1. (100) surface of β-ZrF4 with one ZrF4 unit added, ligand transfer F* + Si(CH3)3(NMe2) → NMe2* + SiF(CH3)3, which hands NMe2 to the added Zr atom (originally bonded to 6 F), 1.54 nm² cell: r2SCAN+rVV10 equilibrium length of the newly formed N-Zr bond in the optimized product structure 1.99 angstrom